First-principles data

[r²SCAN] rearranged form of amorphous HfO2 with F, then modified (added HF: 1.7 per nm²), recoil ejection of HfF from the surface, collective outward surface-normal kick of HfF, 4 Hf-F and 1 Hf-O substrate bonds, Hf 1.84 Å below the highest atom, 1.19 nm² cell, 0 K (remark: a learned potential made the glass): mean d_Hf-F to the surface prior to the kick = 2.09 Å, length of the Hf-O bond anchoring it to the surface prior to recoil = 1.95 Å, r(Hf–F) within the group, before the kick = 1.90 Å, net Bader charge on the group before the kick = 2.02 e, pre-kick Bader charge of the kicked Hf = 2.71 e, mean Bader charge on the bonded F neighbors before the kick = -0.74 e